Calculations on LaRu2Sn2B [P4/mmm] with r2SCAN yield a colour CIELAB (L*) of 70, a colour CIELAB (a*) of 4, a colour CIELAB (b*) of -4 and a colour CIELAB (C*) of 5.
Calculations on Sc₄Ru₂PdZn intermetallic [No. 166] with r2SCAN yield a colour CIELAB (L*) of 74, a colour CIELAB (a*) of 3, a colour CIELAB (b*) of 5 and a colour CIELAB (C*) of 6.
Calculations on Mg4ZrRh5 [P4/mmm] with r2SCAN yield a colour CIELAB (L*) of 77, a colour CIELAB (a*) of 1, a colour CIELAB (b*) of 3 and a colour CIELAB (C*) of 3.
Calculations on calcium yttrium selenide (Ca₃Y₅Se₈) [No. 166] with r2SCAN yield a colour CIELAB (L*) of 49, a colour CIELAB (a*) of 37, a colour CIELAB (b*) of 31 and a colour CIELAB (C*) of 48.
With r2SCAN, we obtain for MoCr₂ intermetallic [No. 227] a colour CIELAB (L*) of 83, a colour CIELAB (a*) of 1, a colour CIELAB (b*) of 2 and a colour CIELAB (C*) of 2.
Calculations on SrAu6Ge2 [C2/m] with r2SCAN yield a colour CIELAB (L*) of 82, a colour CIELAB (a*) of 0.00, a colour CIELAB (b*) of 6 and a colour CIELAB (C*) of 6.
Calculations on Ca₃Cu₂In₃ intermetallic [No. 12] with r2SCAN yield a colour CIELAB (L*) of 81, a colour CIELAB (a*) of -3, a colour CIELAB (b*) of 5 and a colour CIELAB (C*) of 6.
With r2SCAN, we obtain for calcium rhodium platinum boride (CaRhPt₂B) [No. 123] a colour CIELAB (L*) of 83, a colour CIELAB (a*) of -3, a colour CIELAB (b*) of 1 and a colour CIELAB (C*) of 4.
With r2SCAN, we obtain for Sc₆GaAs₂S₃ [No. 12] a colour CIELAB (L*) of 68, a colour CIELAB (a*) of 0.00, a colour CIELAB (b*) of 7 and a colour CIELAB (C*) of 7.
With r2SCAN, we obtain for SrNiCuIn intermetallic [No. 160] a colour CIELAB (L*) of 75, a colour CIELAB (a*) of 7, a colour CIELAB (b*) of 0.00 and a colour CIELAB (C*) of 7.
Calculations on La₃RhIn₅ intermetallic [No. 189] with r2SCAN yield a colour CIELAB (L*) of 78, a colour CIELAB (a*) of 3, a colour CIELAB (b*) of 0.00 and a colour CIELAB (C*) of 3.
With r2SCAN, we obtain for Ca₄PtBi intermetallic [No. 15] a colour CIELAB (L*) of 66, a colour CIELAB (a*) of -1, a colour CIELAB (b*) of -1 and a colour CIELAB (C*) of 2.
Calculations on LaRh₂IrGa₄ intermetallic [No. 166] with r2SCAN yield a colour CIELAB (L*) of 74, a colour CIELAB (a*) of -3, a colour CIELAB (b*) of 2 and a colour CIELAB (C*) of 3.
Calculations on Mg5Rh2ZnIn2 [P4/mbm] with r2SCAN yield a colour CIELAB (L*) of 86, a colour CIELAB (a*) of 0.00, a colour CIELAB (b*) of 5 and a colour CIELAB (C*) of 5.
With r2SCAN, we obtain for Ag3Zn [P4/mmm] a colour CIELAB (L*) of 97, a colour CIELAB (a*) of -6, a colour CIELAB (b*) of 14 and a colour CIELAB (C*) of 15.
Calculations on LaIrPdSn2 [P21/m] with r2SCAN yield a colour CIELAB (L*) of 72, a colour CIELAB (a*) of 3, a colour CIELAB (b*) of 5 and a colour CIELAB (C*) of 6.
Calculations on ZrTi₄Ni intermetallic [No. 123] with r2SCAN yield a colour CIELAB (L*) of 80, a colour CIELAB (a*) of 3, a colour CIELAB (b*) of 9 and a colour CIELAB (C*) of 10.
With r2SCAN, we obtain for La₂Cu₃Ga₅ intermetallic [No. 72] a colour CIELAB (L*) of 77, a colour CIELAB (a*) of 0.00, a colour CIELAB (b*) of 2 and a colour CIELAB (C*) of 2.
Calculations on calcium lanthanum boride (CaLaB₁₂) [No. 225] with r2SCAN yield a colour CIELAB (L*) of 58, a colour CIELAB (a*) of -8, a colour CIELAB (b*) of -6 and a colour CIELAB (C*) of 10.
With r2SCAN, we obtain for La2Ni3ZnP4 [P-4m2] a colour CIELAB (L*) of 73, a colour CIELAB (a*) of 1, a colour CIELAB (b*) of 0.00 and a colour CIELAB (C*) of 1.
With r2SCAN+rVV10, we obtain for Sc₂SeBr₂ [No. 166] a colour CIELAB (L*) of 77, a colour CIELAB (a*) of -27, a colour CIELAB (b*) of 53 and a colour CIELAB (C*) of 59.
Calculations on erbium vanadium boride (ErVB₄) [No. 55] with r2SCAN yield a colour CIELAB (L*) of 74, a colour CIELAB (a*) of -1, a colour CIELAB (b*) of 1 and a colour CIELAB (C*) of 1.
With r2SCAN, we obtain for LaMg₁₁ intermetallic [No. 141] a colour CIELAB (L*) of 89, a colour CIELAB (a*) of 3, a colour CIELAB (b*) of -2 and a colour CIELAB (C*) of 3.
With r2SCAN, we obtain for LaRh2Sn2 [I4/mmm] a colour CIELAB (L*) of 75, a colour CIELAB (a*) of -6, a colour CIELAB (b*) of 9 and a colour CIELAB (C*) of 10.
With r2SCAN, we obtain for calcium lanthanum indium oxide (Ca₂LaInO) [No. 123] a colour CIELAB (L*) of 73, a colour CIELAB (a*) of -1, a colour CIELAB (b*) of 0.00 and a colour CIELAB (C*) of 1.
With r2SCAN, we obtain for Sc₂GeSe [No. 59] a colour CIELAB (L*) of 71, a colour CIELAB (a*) of 0.00, a colour CIELAB (b*) of 0.00 and a colour CIELAB (C*) of 0.00.
With r2SCAN, we obtain for Ba3Sc2O7 [I4/mmm] a colour CIELAB (L*) of 25, a colour CIELAB (a*) of 11, a colour CIELAB (b*) of -1 and a colour CIELAB (C*) of 11.
Calculations on YRhIr intermetallic [No. 74] with r2SCAN yield a colour CIELAB (L*) of 85, a colour CIELAB (a*) of 3, a colour CIELAB (b*) of 1 and a colour CIELAB (C*) of 3.
With r2SCAN, we obtain for Li2As [P-62c] a colour CIELAB (L*) of 62, a colour CIELAB (a*) of -3, a colour CIELAB (b*) of -9 and a colour CIELAB (C*) of 10.
Calculations on TiPt intermetallic [No. 62] with r2SCAN yield a colour CIELAB (L*) of 77, a colour CIELAB (a*) of 0.00, a colour CIELAB (b*) of -1 and a colour CIELAB (C*) of 1.
Calculations on LaRhPdGa₂ intermetallic [No. 129] with r2SCAN yield a colour CIELAB (L*) of 80, a colour CIELAB (a*) of 0.00, a colour CIELAB (b*) of 7 and a colour CIELAB (C*) of 7.
Calculations on BaRh4Si4 [I4/m] with r2SCAN yield a colour CIELAB (L*) of 77, a colour CIELAB (a*) of 1, a colour CIELAB (b*) of 5 and a colour CIELAB (C*) of 5.